C₇H₄NiO₂S₇ in #15, at 1 GPa by r2SCAN+D3(BJ) => length of lattice vector a 11.55 Å, lattice parameter b 15.72 Å, unit cell dimension c 8.023 Å, density 2.278 g/cm3, mean NN distance 1.442 Å, distance from hydrogen to the closest atom in its first coordination shell 1.087 Å
Ru₃AlCo₃ in #160 by PBEsol (remark: not the ground state) => length of lattice vector a 2.631 Å, unit cell dimension c 42.95 Å, density 9.807 g/cm3, mean NN distance 2.518 Å, distance from aluminum to the closest atom in its first coordination shell 2.607 Å, longest center-to-vertex distance in the Al coordination polyhedron 2.631 Å
FeCo₄Mn₈ in #12, at 8 GPa by PBEsol (remark: doubtful) => length of lattice vector a 7.622 Å, lattice parameter b 3.419 Å, unit cell dimension c 9.969 Å, density 9.369 g/cm3, mean NN distance 2.401 Å, average distance from the Mn site to its 12 nearest neighbors 2.416 Å
Hf₂ZrSnS₈ in #1, at 1.5 GPa by r2SCAN+D3(BJ) => length of lattice vector a 6.796 Å, lattice parameter b 7.238 Å, unit cell dimension c 11.14 Å, density 5.249 g/cm3, mean NN distance 2.526 Å, distance from zirconium to the closest atom in its first coordination shell 2.534 Å